{"compound": "AlMoB₃", "space_group": "Cm", "method": "DFT-PBEsol", "formation energy [eV per atom]": -0.08}
{"compound": "SnPbCs₂I₆", "space_group": "P4/mmm", "method": "DFT-PBEsol", "remark": "doubtful: it includes the strain energy of another functional's geometry", "formation energy [eV per atom]": -1.13}
{"compound": "Ti₂PbBaO₆", "space_group": "Pmm2", "method": "DFT-r2SCAN", "remark": "doubtful: it includes the strain energy of another functional's geometry", "formation energy [eV per atom]": -2.99}
{"compound": "AlGa₄P₄As", "space_group": "Imm2", "method": "PBE+D3(BJ)", "remark": "doubtful: it includes the strain energy of another functional's geometry", "formation energy [eV per atom]": -0.44}